r2SCAN+rVV10 predicts that the band of the bend of OH bonded to two Hf (mixed with the antisymmetric Hf-O stretch of O bonded to two Hf; the 4th highest in wavenumber of 6 such; 5 modes per cell) at the reacting site before the step O-H* + O-HfCl3* → (O)2HfCl2* + HCl (earlier: HfCl4 binds at O-H and loses Cl as HCl) on amorphous HfO2 slab bearing 6.7 OH per square nanometer of surface (supercell cross-section 1.2 nm²) (remark: one small patch, and a learned potential made the glass) has a band composition (share of the assigned motion) of 74 %.